First-principles data

LiAsSe$_2$ in P1
functional: DFT (r2SCAN)
As 4s PDOS per atom integrated over occupied states: 1.8
DOS-weighted average of E − E$_{VBM}$ over occupied As 4s states: -10.47 eV
As 4p PDOS per atom integrated over occupied states: 2.8
Se 4p PDOS per atom integrated over occupied states: 4.6
DOS-weighted average of E − E$_{VBM}$ over occupied Se 4p states: -2.44 eV

ScMgCu$_2$Ga$_2$ in P$\bar{3}$m1
functional: DFT (r2SCAN)
Sc 3d PDOS per atom integrated over occupied states: 2.0
band center ε_3d − E$_F$ of occupied Sc states: -2.00 eV
Cu 3d PDOS per atom integrated over occupied states: 9.7
band center ε_3d − E$_F$ of occupied Cu states: -3.32 eV
Ga 4s PDOS per atom integrated over occupied states: 1.4
band center ε_4s − E$_F$ of occupied Ga states: -6.60 eV

C$_{10}$H$_4$ClNO$_2$S$_2$ in Pnma
functional: r2SCAN+rVV10
N 2p PDOS per atom integrated over occupied states: 3.3
DOS-weighted average of E − E$_{VBM}$ over occupied N 2p states: -4.03 eV
S 3p PDOS per atom integrated over occupied states: 3.4
DOS-weighted average of E − E$_{VBM}$ over occupied S 3p states: -4.26 eV
Cl 3p PDOS per atom integrated over occupied states: 5.6
DOS-weighted average of E − E$_{VBM}$ over occupied Cl 3p states: -0.80 eV

Rh$_2$Te$_2$IBr in Cm
functional: r2SCAN+rVV10
Rh 4d PDOS per atom integrated over occupied states: 8.3
DOS-weighted average of E − E$_{VBM}$ over occupied Rh 4d states: -2.40 eV
Te 5s PDOS per atom integrated over occupied states: 1.8
DOS-weighted average of E − E$_{VBM}$ over occupied Te 5s states: -11.50 eV
Te 5p PDOS per atom integrated over occupied states: 3.9
DOS-weighted average of E − E$_{VBM}$ over occupied Te 5p states: -3.26 eV

VRh2Pt in Amm2
functional: DFT (r2SCAN)
V 3d PDOS per atom integrated over occupied states: 3.8
band center ε_3d − E$_F$ of occupied V states: -2.47 eV
Rh 4d PDOS per atom integrated over occupied states: 8.2
band center ε_4d − E$_F$ of occupied Rh states: -3.22 eV
Pt 5d PDOS per atom integrated over occupied states: 8.8
band center ε_5d − E$_F$ of occupied Pt states: -4.41 eV

InSe3 in P1
functional: r2SCAN+rVV10
In 5s PDOS per atom integrated over occupied states: 1.1
DOS-weighted average of E − E$_{VBM}$ over occupied In 5s states: -5.91 eV
In 5p PDOS per atom integrated over occupied states: 1.5
Se 4p PDOS per atom integrated over occupied states: 4.3
DOS-weighted average of E − E$_{VBM}$ over occupied Se 4p states: -2.67 eV

Mg$_4$InSn$_5$ in P4/mmm
functional: DFT (r2SCAN)
Sn 5p PDOS per atom integrated over occupied states: 3.1
band center ε_5p − E$_F$ of occupied Sn states: -3.04 eV

MgCr$_2$SnSe$_6$ in R3
functional: DFT (r2SCAN)
Cr 3d PDOS per atom integrated over occupied states: 4.7
DOS-weighted average of E − E$_{VBM}$ over occupied Cr 3d states: -2.06 eV
Sn 5s PDOS per atom integrated over occupied states: 1.3
DOS-weighted average of E − E$_{VBM}$ over occupied Sn 5s states: -7.63 eV
Sn 5p PDOS per atom integrated over occupied states: 2.0
Se 4p PDOS per atom integrated over occupied states: 4.7

Ti$_4$NbGa$_3$ in I4/mcm
functional: DFT (r2SCAN)
Ga 4p PDOS per atom integrated over occupied states: 2.6
band center ε_4p − E$_F$ of occupied Ga states: -2.48 eV

NpCuPO in P4/nmm
functional: DFT (r2SCAN)
Np 6d PDOS per atom integrated over occupied states: 1.8
band center ε_6d − E$_F$ of occupied Np states: -4.80 eV
Np 5f PDOS per atom integrated over occupied states: 4.0
band center ε_5f − E$_F$ of occupied Np states: -1.32 eV
Cu 3d PDOS per atom integrated over occupied states: 9.7
band center ε_3d − E$_F$ of occupied Cu states: -3.35 eV

vanadium disilicide in I4/mmm
functional: DFT (r2SCAN)
V 3d PDOS per atom integrated over occupied states: 4.2
band center ε_3d − E$_F$ of occupied V states: -1.66 eV
Si 3p PDOS per atom integrated over occupied states: 2.8
band center ε_3p − E$_F$ of occupied Si states: -4.24 eV

V6CoRh5 in Immm
functional: DFT (r2SCAN)
V 3d PDOS per atom integrated over occupied states: 3.8
band center ε_3d − E$_F$ of occupied V states: -1.98 eV
Co 3d PDOS per atom integrated over occupied states: 7.8
band center ε_3d − E$_F$ of occupied Co states: -2.13 eV
Rh 4d PDOS per atom integrated over occupied states: 8.3
band center ε_4d − E$_F$ of occupied Rh states: -3.29 eV